Computed values

* Al$_{3}$PSb$_{2}$ (Imm2): GGA-PBEsol enthalpy of formation -0.24 eV per atom
* In$_{3}$CuP$_{2}$Se$_{2}$ (P$\bar{4}$m2): GGA-PBEsol enthalpy of formation -0.30 eV per atom
* CoRhP (P4/nmm): r²SCAN+rVV10 enthalpy of formation -0.62 eV per atom
* ordered NbSe$_{0.5}$S$_{1.5}$ (Cm): rVV10 enthalpy of formation -1.08 eV per atom
* Cu$_{2}$PtLiTi$_{8}$ (C2/m): GGA-PBEsol (remark: doubtful: it relaxed to a cell whose proportions differ from the given one's by over 8%) enthalpy of formation -0.19 eV per atom
* Nb$_{2}$Li$_{2}$Se$_{3}$O (P3m1): DFT-LDA enthalpy of formation -1.38 eV per atom
* Na$_{2}$SeI$_{4}$ (I4/mmm): optB88-vdW enthalpy of formation -0.96 eV per atom
* Hg$_{2}$Pt$_{3}$ (P$\bar{3}$m1): MS0 enthalpy of formation 0.15 eV per atom
* Ti$_{3}$SnC$_{2}$Ge$_{2}$ (Pmm2): GGA-PBEsol enthalpy of formation 0.18 eV per atom
* MoNb$_{2}$ (I4/mmm): r²SCAN+SOC enthalpy of formation -0.10 eV per atom
* Ta$_{7}$Ti (P4/mmm): PET-OMat-S (machine-learned potential) enthalpy of formation 0.02 eV per atom
* Cs2Mn4Se3S (Amm2): optB86b-vdW (remark: not the ground state; doubtful: it includes the strain energy of another functional's geometry) enthalpy of formation -0.59 eV per atom
* La$_{4}$Ge$_{2}$Br$_{3}$Cl (Cm): r²SCAN (remark: doubtful: it includes the strain energy of another functional's geometry) enthalpy of formation -1.87 eV per atom
* PdRaO$_{3}$ (P6$_{3}$mc): TM enthalpy of formation -1.58 eV per atom
* MoHfN (P4/nmm): PET-MAD-S 1.6 (machine-learned potential) enthalpy of formation -1.32 eV per atom
* Pb2HgS3 (Cmcm): DFT-LDA enthalpy of formation -0.45 eV per atom
* LaYSeS (R3m): GGA-PBEsol enthalpy of formation -2.09 eV per atom
* Rb$_{3}$AsO$_{4}$ (P6$_{3}$): HSE enthalpy of formation -1.67 eV per atom; vs measured: Rb3AsO4 (phase not stated): formation enthalpy -1669 kJ/mol, or -2.1623 eV/atom (single crystal, 298.15 K)
* SrNaP (F$\bar{4}$3m): SCAN enthalpy of formation -0.96 eV per atom
* Cd$_{3}$Zn$_{2}$S$_{2}$Te$_{3}$ (Imm2): HSE enthalpy of formation -0.67 eV per atom
* Cu$_{2}$NiPt (I4/mmm): GGA-PBEsol enthalpy of formation -0.06 eV per atom
* Cs2GeCl5I (I4mm): r²SCAN enthalpy of formation -1.55 eV per atom
* Mo$_{5}$V$_{2}$Ta (I4/mmm): GGA-PBEsol enthalpy of formation -0.12 eV per atom
* Zn$_{2}$MgO$_{3}$ (P$\bar{3}$m1): r²SCAN enthalpy of formation -2.05 eV per atom